{"formula": "MgZnGe2O6", "sg": "C2/c", "xc": "DFT-LDA", "remark": "doubtful: it includes the strain energy of another functional's geometry", "mixing enthalpy with respect to C2/c MgGeO3 and C2/c ZnGeO3 [meV/atom]": -0.499}